DFT results

Formula  Symmetry  Case  Method  Remark  Work function [eV]
Br6 Cs2 Tc1  -  film with its surfaces parallel to the (110) planes, ≈11-Å-thick layer, indices in the ordered crystal's lattice basis  HSE06  doubtful: the run may have ended in a false, metastable or unconverged electronic or spin state  5.76
Au3 Cu1(11-20) surface  R-3m  5.7 Å thick film  LDA  -  4.91
Cu4 Pt7(010) surface  P-1  13.8 Å thick film  r²SCAN+SOC  -  5.14
Ni2AgSn  Ama2  (100) surface, 4.4 Å film  HSE06  -  4.54
Ca3 Ge2 In3 Ni1(10-10) surface  P-62m  12.6 Å thick film  PBEsol  -  3.28
Al1 Co1 Cu2  -  film with its surfaces parallel to the (11-20) planes, ca. 8 Å thick, outermost aluminum exchanged for titanium  PBEsol  -  3.80
Nb2IrPdSi2  Pmc21  (010) surface, 22.0 Å film  r²SCAN+D3(BJ)-ATM  -  4.47
C1 S3 Y4(100) surface  I4/mmm  13.4 Å thick film  vdW-DF3-opt2  -  2.74